- hexagonal tripotassium bismuthide(0001) (P63/mmc), film thickness 5.4 Å: HISS+SOC computed smallest valence-to-conduction band gap at the same k-point 0.347 eV
- AuCu3 (P63/mmc), Li_Cu center, 1/18 substitution: r²SCAN+SOC (remark: doubtful: it includes the strain energy of another functional's geometry) substitution energy E_sub -0.61 eV
- TiHf5NbC7 (Cm): r²SCAN+SOC electronic DOS in a window of about ±0.4 eV centered on the Fermi energy 0.184 states/eV per atom
- ordered Cd0.5Hg0.5S0.5Se0.5(11-20) (P3m1), film thickness 6.3 Å: HSEsol VBM depth below vacuum 6.33 eV
- alpha-anhydrous magnesium chloride (R-3m): r²SCAN+D3(BJ) me* 0.38 mₑ
- L12 TaRh3, Sr_Ta center, 1/8 substitution: DFT-PBEsol electronic DOS in a window of about ±0.4 eV centered on the Fermi energy 0.684 states/eV per atom
- ZrTi4Mn(110) (C2/m), film thickness 7.8 Å: DFT-PBEsol (remark: doubtful: the cells may differ in a second way, such as a distortion that only some of them made, so their differences needn't come from the stated change) electronic DOS in a window of about ±0.2 eV centered on the Fermi energy 1.442 states/eV per atom
- Hf2TiS2Se4, Bi_S center in a sheet, 1/6 substitution: DFT-r2SCAN work function φ 5.42 eV
- Cu2SiSe3 (Cmc21): DFT (LDA) computed smallest valence-to-conduction band gap at the same k-point 0.727 eV
- Nb3WAl2C2 (P3m1), B_C center (next to 6 Nb), 1/8 substitution: DFT-r2SCAN electronic DOS in a window of about ±0.4 eV centered on the Fermi energy 0.351 states/eV per atom
- La4Ag3Sn(100) (I4/mmm), film thickness 8.1 Å: DFT (LDA) work function φ 3.43 eV
- ruthenium(VI) oxide (P6322): DFT-r2SCAN ΔHf -0.83 eV per atom
- ordered Zr0.75Ti0.25CoNiZn (I-42m): BEEF-vdW electronic DOS in a window of about ±0.4 eV centered on the Fermi energy 0.684 states/eV per atom
- YZrGe(100) (I4/mmm), film thickness 8.2 Å: HSE12s electronic DOS in a window of about ±0.2 eV centered on the Fermi energy 1.006 states/eV per atom
- PdCu4Sb (F-43m), Sb_Pd^0 center, 24-atom supercell: DFT-r2SCAN electronic DOS in a window of about ±0.4 eV centered on the Fermi energy 0.292 states/eV per atom
- Co2AuSe4 (I41/amd), V_Au^0 center, 28-atom cell, chemical potentials of the pure elements: MS1 (remark: doubtful: it includes the strain energy of another functional's geometry) defect formation enthalpy ΔHf 0.54 eV
- TiPd5Sb (P4/mmm), V_Ti^0 center, 28-atom cell, chemical potentials of the pure elements: DFT-HSE06 (remark: doubtful: it includes the strain energy of another functional's geometry) defect formation enthalpy ΔHf 2.35 eV
- FeZn2Al6 (P-62m), Zn_Al^0 center (13-fold site), 27-atom cell, chemical potentials of the pure elements: DFT-r2SCAN defect formation enthalpy ΔHf 0.26 eV
- TaSn2S4Se2, Te_S center (next to 3 Sn) in a sheet, 1/12 substitution: PET-OMAD-S (machine-learned potential) substitution energy E_sub 0.60 eV
- Ag3Cu(11-20) (R-3m), film thickness 4.2 Å: vdW-DF-cx work function φ 4.14 eV
- Na2MnTeO6 (R3), Cr_Mn center, 1/4 substitution: DFT-r2SCAN M_tot per cell 11 μ_B, highest spin magnetic moment among all atomic sites 2.641 μ_B
- BaAuIn3(100) (I4mm), film thickness 4.7 Å: DFT-HSE06 work function φ 3.56 eV
- ZrNiCuAl (P-3m1): DFT-r2SCAN electronic DOS in a window of about ±0.4 eV centered on the Fermi energy 0.490 states/eV per atom
- Ba4Sr3Ca2(010) (C2/m), film thickness 6.7 Å: DFT-r2SCAN computed bandgap energy 0.00 eV